{"compound": "NaCo2As3O10", "space_group": "P-1", "method": "r²SCAN+U", "E_hull [meV/atom]": 3, "density ρ [g/cm³]": 4.37}
{"compound": "RaPb(SO4)2", "space_group": "Pmc21", "method": "r2SCAN meta-GGA", "E_hull [meV/atom]": 9, "cohesive energy Ec [eV/atom]": 4.73, "density ρ [g/cm³]": 6.04, "formation energy E_f calculated with spin–orbit coupling (SOC) [eV/atom]": -1.958}